Computed values

AgHF$_{2}$(11$\bar{2}$0) surface [R$\bar{3}$m] (5.6-Å-thick slab) was studied in GGA-PBEsol, where its IP equals 5.93 eV.

Within r²SCAN, HfO$_{2}$(010) surface [Pca2$_{1}$] (10.0-Å-thick slab) is found to have an IP of 7.39 eV.

Within optB88-vdW, an atomically thin sheet of monoclinic aluminum trichloride [C2/m, #12] (3 layers) is found to have an IP of 8.05 eV.

Within HSE06@PBE, a 2D sheet of PbBr$_{2}$ [Pnma] (number of layers: 1) is found to have an IP of 7.62 eV.

Within HSEsol, In$_{2}$GaSbAs$_{2}$(11$\bar{2}$0) surface [P3m1] (6.6-Å-thick slab) is found to have an IP of 5.28 eV.

Te replacing Cl in a sheet of YLuCl$_{6}$ (1 of 24 replaced) was studied in r²SCAN, where its IP equals 6.81 eV.

diamond cubic Si(111) surface (12.6 Å film with H-terminated surfaces) was studied in GGA-PBE, where its IP equals 4.78 eV.

Within PBE+rVV10L, rock-salt BaSe(001) surface [Fm$\bar{3}$m] (9.9-Å-thick slab) is found to have an IP of 4.23 eV. Experimentally, BaSe (cubic, Fm-3m) has an ionisation energy of 4.7 eV (298 K, photoelectric threshold).

The (0001) surface of α-Ga2O3 [R-3c] (13.4 Å film) was studied in HSE06@PBE, where its IP equals 8.23 eV.

Within GGA-PBE, zinc-blende InBi(110) surface (4.8-Å-thick slab) is found to have an IP of 4.42 eV.

Within HSE, the (10-11) surface of TiO2 [P3121] (3.9 Å film) is found to have an IP of 8.51 eV. In experiments on TiO2 (anatase, I41/amd), the ionisation energy is 7.3 eV (valence band maximum relative to vacuum).

Within GGA-PBE, CsLaNF(11$\bar{2}$0) surface [R3m] (7.7-Å-thick slab) is found to have an IP of 1.96 eV.

ScAlN$_{2}$(110) surface [P4/mmm] (8.6-Å-thick slab) was studied in r²SCAN, where its IP equals 3.73 eV.

The (100) surface of HfSnO4 [P-421m] (4.8 Å film) was studied in GGA-PBEsol, where its IP equals 7.84 eV.

NaBH$_{4}$(001) surface [P4$_{2}$/nmc] (11.6-Å-thick slab) was studied in GGA-PBEsol, where its IP equals 6.75 eV.

Within GGA-PBE, theta-Al$_{2}$O$_{3}$(110) surface (8.6-Å-thick slab) is found to have an IP of 6.42 eV.

Within GGA-PBE, rock-salt SrS(110) surface (8.5-Å-thick slab) is found to have an IP of 4.21 eV.

Within GGA-PBEsol, a 2D sheet of InGaTeSe (remark: doubtful) is found to have an IP of 5.36 eV.

A 2D sheet of InAlSe$_{2}$ was studied in GGA-PBE (remark: doubtful), where its IP equals 5.70 eV.

As replacing Bi in a sheet of BiSbSe$_{3}$ (1 of 7 replaced) was studied in GGA-PBEsol, where its IP equals 5.58 eV.

Within GGA-PBE, the (010) facet of cotunnite (PbCl$_{2}$) [Pnma] (9.0-Å-thick slab) is found to have an IP of 6.99 eV.

Within GGA-PBE, the (111) surface of cubic BaF2 [Fm-3m] (3.6 Å film) is found to have an IP of 7.11 eV.

Within HSE03, the (11-20) surface of CdHgSSe [R3m] (8.5 Å film) is found to have an IP of 6.09 eV.

Within GGA-PBEsol, 4H-ZnS(11$\bar{2}$0) surface [P6$_{3}$mc] (5.7-Å-thick slab) is found to have an IP of 6.17 eV. In experiments on ZnS (phase not stated), the ionisation energy is 7.5 eV.